We ran a mean-field microkinetic model on RPBE//rev-vdW-DF2 (worse than guessing on published processes) on Co deposition on an Co(0001) substrate by thermal ALD with sequential exposures to CoCl$_2$ and then SiH(CH$_3$)$_3$ (doses: 10 Pa for 2 s then 100 Pa for 10 s, with 5 s purges) (remark: this model missed its lab check; growth may be false or begin too cold, as the functionals may put it too far downhill; saturation is unsure, as dense layers rebuild the surface; no growth of Co) and found that its net number of Co atoms deposited per unit area per cycle at 100 °C is 0.012 atoms/nm².